Calculated properties

Q: What does r2SCAN give for the bcc-W Σ3 (112)/[1-10] STGB (T = 0 K, tension ⊥ GB, fixed transverse cell, 20-site bicrystal, min. width 2.7 Å, GB–GB distance 13 Å, E_cut = 450 eV) (remark: not checked against measurements; usually a few % past an instability)?
A: The σ_ideal (peak normal tensile stress) is 49.4 GPa.

Task: estimate the PBEsol result for Ti2AlC (titanium aluminum carbide) [P63/mmc] (MAX-phase structure under uniaxial tensile stress along [10-10], lateral and shear stresses relaxed to zero) (remark: the same calculation in r2SCAN missed its lab check; in r2SCAN an instability sets in before the peak).
Answer: ideal tensile strength (ITS, first local maximum in true stress) 30.6 GPa

Q: What does r2SCAN give for ZnO (zinc oxide) [P63mc] (hexagonal wurtzite, uniaxial [0001] tension superimposed on a constant hydrostatic tensile preload of 2 GPa, other stresses relaxed, stress and strain zeroed after preloading) (remark: not checked against measurements)?
A: The ideal tensile strength (ITS, first local maximum in true stress) is 24.7 GPa and the engineering strain corresponding to the ideal tensile strength is 15 %.

Task: estimate the r2SCAN result for the Σ35 (513)[11-2] symmetric tilt grain boundary in fcc Cu (pulled along its normal at 0 K with the lateral lattice held, 40-site bicrystal 4.4 Å across at its narrowest with boundaries 12 Å apart, 450 eV cutoff) (remark: not checked against measurements; a rearranged structure's, as its atoms slid first; usually a few % past an instability).
Answer: σ_ideal (peak normal tensile stress) 18.7 GPa

Task: estimate the RPBE result for the Σ3 symmetric tilt grain boundary with (112) boundary plane and [1-10] tilt axis in CsCl-type NiAl (T = 0 K, tension ⊥ GB, fixed transverse cell, 44-site bicrystal, min. width 4.0 Å, GB–GB distance 13 Å, E_cut = 450 eV) (remark: not checked against measurements; usually a few % past an instability).
Answer: σ_ideal (peak normal tensile stress) 20.3 GPa